A neutral Sn-on-Ge antisite in SnGeSe4 [P-42c] (24-atom cell) was studied in HSE06, where its average nearest-neighbor outward relaxation at the defect site equals 0.164 Å and its maximum change in position of a host atom equals 0.169 Å.

Within r²SCAN, a neutral Ga-on-Pt antisite in FePt2Ga [I4/mmm] (32-atom cell, from the pure elements) is found to have a ΔE_f of 1.30 eV.

TiTaC2(10-10) surface [P-3m1, No. 164] (6.3-Å-thick slab) was studied in r²SCAN, where its work function equals 4.06 eV.

Fe5Co6Al(001) surface [Immm, No. 71] (6.0-Å-thick slab) was studied in r²SCAN, where its net spin moment equals 2.02 μB/atom.

CaMnGe2O7 [C2, No. 5] was studied in HSE06, where its length of lattice vector a equals 6.785 Å, its b-axis length equals 8.272 Å and its lattice constant c equals 4.694 Å.

Within PBEsol, Sb incorporated on the Pb sublattice in a sheet of PbFAt (1 of 8 replaced) (remark: doubtful) is found to have an ionization potential (IP) of 4.64 eV.

La3Ir2PtSn3(10-10) surface [P-62m, No. 189] (19.4-Å-thick slab) was studied in HSE12s, where its DOS within ~0.2 eV of E_F equals 0.423 states/eV per atom.

Within optPBE-vdW, a 2D sheet of ordered Hf0.5Ti0.5S0.5Se1.5 is found to have an ionization potential (IP) of 5.61 eV.

HfPt2S2Se4 [C2/m, No. 12] was studied in rVV10, where its K_0 equals 40 GPa.

Within r²SCAN, Sr incorporated on the La sublattice in LaYRu2Si2 [P4mm, No. 99] (Sr doping level: 12.5%) is found to have a DOS within ~0.4 eV of E_F of 0.599 states/eV per atom.

A neutral Ag monovacancy (next to 12 Ag) in RhAg7 [Fm-3m, No. 225] (32-atom simulation cell, Ag-rich chemical potentials) was studied in r²SCAN, where its ΔE_f equals 0.79 eV.

Within MS-PBEl, ordered Sn0.2Ge0.8Se0.4Te0.6(11-20) surface [R3m, No. 160] (6.2-Å-thick slab) (remark: doubtful: it includes the strain energy of another functional's geometry) is found to have a surface energy γ of 0.27 J/m².